O7Ru2Ti (Pnna) was studied in r2SCAN+rVV10, where its calculated band gap equals 0.27 eV.
BaSrY2S5 (Pnma) was studied in r2SCAN, where its calculated band gap equals 1.99 eV.
Within r2SCAN+rVV10, SnNbF6 (I4/m) is found to have a calculated band gap of 0.31 eV.
Within HSE06, IrO6YZr (Pca21) is found to have a calculated band gap of 1.61 eV.